DFT results

| Crystal | Case | Method | Remark | Result |
|---|---|---|---|---|
| the aqueous cleavage of the Si-O bond of SiF-O at a corner of the cage Si4O6, whose other corners bear H (a cluster model of SiO2) by H3PO4 | 3 further explicit waters, etchant at 1 mol/L, associative path | ωB97M-V/C-PCM//B3LYP-D4 | this method missed its lab check; the change with temperature is unreliable | log10 of the Eyring rate constant per bond (s⁻¹) at 80 °C and 1 M etchant 5.3; log10 of the Eyring rate constant per bond (s⁻¹) at 160 °C and 1 M etchant 4.7 |
| aqueous cleavage of the Si-O bond of Si(OH)3-OPO(OH)2 (a cluster model of phosphosilicate glass) by water (helped by H3PO4) | 3 further explicit waters, etchant at 1 mol/L, associative path | PBE0-D3(BJ)/SMD//B3LYP-D4 | this method missed its lab check; the change with temperature is unreliable | log10 of the Eyring rate constant per bond (s⁻¹) at 80 °C and 1 M etchant 4.9; log10 of the Eyring rate constant per bond (s⁻¹) at 160 °C and 1 M etchant 5.7 |
| aqueous-phase Si–H scission of SiH$_{2}$F-H by the OH⁻ ion | 3 further explicit waters, etchant at 1 mol/L, associative path | DLPNO-CCSD(T)/CBS//B3LYP-D4 plus ωB97M-V/SMD solvation | this method missed its lab check; the change with temperature is unreliable | log10 of the Eyring rate constant per bond (s⁻¹) at 80 °C and 1 M etchant 3.6 |
| the aqueous oxidation of the Si-H bond of Si(SiH3)3-H (a cluster model of silicon) by HO2⁻ | 3 further explicit waters, etchant at 1 mol/L, multistep oxidation | r²SCAN-D4/SMD//B3LYP-D4 | this method missed its lab check; the change with temperature is unreliable | log10 of the Eyring rate constant per bond (s⁻¹) at 80 °C and 1 M etchant 4.8 |
| aqueous cleavage of the Si-O bond of Si-OH at a corner of the cage Si4O6, whose other corners bear H (a cluster model of SiO2) by H3PO4 | 3 further explicit waters, etchant at 1 mol/L, associative path | LC-ωPBE-D3(BJ)/SMD//B3LYP-D4 | this method missed its lab check; the change with temperature is unreliable | log10 of the Eyring rate constant per bond (s⁻¹) at 80 °C and 1 M etchant 3.2; log10 of the Eyring rate constant per bond (s⁻¹) at 160 °C and 1 M etchant 3.0 |
| the aqueous cleavage of the Si-N bond of Si(CH3)2(NH2)-NHSiH3 (a cluster model of SiCN) by water (helped by H3PO4) | 3 further explicit waters, etchant at 1 mol/L, associative path | LC-ωPBE-D3(BJ)/SMD//B3LYP-D4 | this method missed its lab check; the change with temperature is unreliable; ωB97M-V's Si-N barriers are far below those from measured etch rates | log10 of the Eyring rate constant per bond (s⁻¹) at 80 °C and 1 M etchant 6.7; log10 of the Eyring rate constant per bond (s⁻¹) at 160 °C and 1 M etchant 7.7 |
| aqueous-phase Si–C scission by F⁻ in the Si(OH)$_{3}$-C(SiH$_{3}$)$_{3}$ cluster model of SiC or SiCO | 3 further explicit waters, etchant at 1 mol/L, associative path | ωB97M-V/C-PCM//B3LYP-D4 | this method missed its lab check; the change with temperature is unreliable | log10 of the Eyring rate constant per bond (s⁻¹) at 80 °C and 1 M etchant 1.5 |
| nucleophilic cleavage by F⁻ of the Si–N bond in the Si(OH)F$_{2}$-NHSiH$_{3}$ cluster model of Si3N4 in aqueous media | 3 further explicit waters, etchant at 1 mol/L, associative path | ωB97M-V/C-PCM//B3LYP-D4 | this method missed its lab check; the change with temperature is unreliable; ωB97M-V's Si-N barriers are far below those from measured etch rates | log10 of the Eyring rate constant per bond (s⁻¹) at 80 °C and 1 M etchant 3.6 |
| cleavage of the Si–C bond in SiF$_{3}$-CH$_{3}$, a molecular model of low-k organosilicate glass, by aqueous HF | no further explicit waters, etchant at 1 mol/L, direct path with no adduct | DLPNO-CCSD(T)/CBS//B3LYP-D4 plus ωB97M-V/SMD solvation | this method missed its lab check; the change with temperature is unreliable | log10 of the Eyring rate constant per bond (s⁻¹) at 80 °C and 1 M etchant -15.2 |
| Si-Si dimer bond cleavage by aqueous OH⁻ at SiH-Si in the H-terminated nine-atom Si(100) cage cluster model of silicon | 3 further explicit waters, etchant at 1 mol/L, associative path | LC-ωPBE-D3(BJ)/SMD//B3LYP-D4 | this method missed its lab check; the change with temperature is unreliable | log10 of the Eyring rate constant per bond (s⁻¹) at 80 °C and 1 M etchant 2.1 |
| the aqueous cleavage of the Si-N bond of Si(OH)3-NHSiH3 (a cluster model of silicon nitride) by HCl | 3 further explicit waters, etchant at 1 mol/L, its parts already together, associative path | r²SCAN-D4/SMD//B3LYP-D4 | this method missed its lab check; the change with temperature is unreliable; ωB97M-V's Si-N barriers are far below those from measured etch rates | log₁₀(k$_{TST}$/s⁻¹) per bond (80 °C, [preassociated etchant] = 1 M) 4.3 |
| aqueous Ge–Si oxidation reaction between H$_{2}$O$_{2}$ and the Ge(SiH$_{3}$)(OH)$_{2}$–SiH$_{3}$ molecular cluster model of SiGe | 1 further explicit water, etchant at 1 mol/L, multistep oxidation | r²SCAN-D4/SMD//B3LYP-D4 | this method missed its lab check; the change with temperature is unreliable; ωB97M-V's barriers for Ge and SiGe are far above those from measured etch rates | log10 of the Eyring rate constant per bond (s⁻¹) at 80 °C and 1 M etchant -2.0 |
| HCl attack on an InF$_{2}$(H$_{2}$O)-OIn(OH)$_{2}$(H$_{2}$O) cluster representing In$_{2}$O$_{3}$ with In–O bond rupture in aqueous medium | 3 further explicit waters, etchant at 1 mol/L, its parts already together, a path on which the metal first binds the new group | LC-ωPBE-D3(BJ)/SMD//B3LYP-D4 | this method missed its lab check; the change with temperature is unreliable; the metal has fewer neighbors than in many solids, so may react far more easily than its film; the metal may hold too few waters; ωB97M-V's barriers on metals are below measured ones; forms with a further bridge, which can be much lower, were left out | log₁₀(k$_{TST}$/s⁻¹) per bond (80 °C, [preassociated etchant] = 1 M) 5.3 |
| the aqueous cleavage of the Si-Si bond of Si(SiH3)2(OH)-SiH3 (a cluster model of silicon) by HCl | 3 further explicit waters, etchant at 1 mol/L, its parts already together, direct path with no adduct | DLPNO-CCSD(T)/CBS//B3LYP-D4 plus ωB97M-V/SMD solvation | this method missed its lab check; the change with temperature is unreliable | log₁₀(k$_{TST}$/s⁻¹) per bond (80 °C, [preassociated etchant] = 1 M) -7.5 |
| the aqueous cleavage of the Ge-Ge bond of GeH2(GeH3)-GeH3 (a cluster model of germanium) by HCl | 3 further explicit waters, etchant at 1 mol/L, its parts already together, direct path with no adduct | r²SCAN-D4/SMD//B3LYP-D4 | this method missed its lab check; the change with temperature is unreliable; ωB97M-V's barriers for Ge and SiGe are far above those from measured etch rates | log₁₀(k$_{TST}$/s⁻¹) per bond (80 °C, [preassociated etchant] = 1 M) -9.6 |
| the aqueous cleavage of the Ge-H bond of GeH2(GeH3)-H (a cluster model of germanium) by HF | 3 further explicit waters, etchant at 1 mol/L, direct path with no adduct | ωB97M-V/C-PCM//B3LYP-D4 | this method missed its lab check; the change with temperature is unreliable; ωB97M-V's barriers for Ge and SiGe are far above those from measured etch rates | log10 of the Eyring rate constant per bond (s⁻¹) at 80 °C and 1 M etchant -11.4 |